Simulation summary

[DSH] Na2CuPS4 (space group I-42m): calculated Eg (direct) = 3.091 eV, median optical excitation energy = 7.596 eV
[HSE06] HfZr2Cu (space group P4/mmm) (remark: doubtful): ⟨vF⟩ = 3.669 10⁵ m/s
[r2SCAN+rVV10] HfZr2S3Se3 (space group Cm) (remark: doubtful): me* = 0.61 m0
[mBEEF] LuFeSi (space group Cmcm) (remark: doubtful): formation energy = -0.5 eV/atom